At the DFT (r2SCAN) level, Zn₃Ti₂Hf (P3̄m1) shows an EFG Vzz (Hf) of -2.01 ×10²¹ V/m², a (Vxx − Vyy)/Vzz at the Hf site of 0.00, a size of the Hf NMR quadrupolar coupling CQ of 163 MHz, a highest Hf NQR frequency of 35.0 MHz, an EFG Vzz (Ti) of 0.20 ×10²¹ V/m² and a (Vxx − Vyy)/Vzz at the Ti site of 0.00.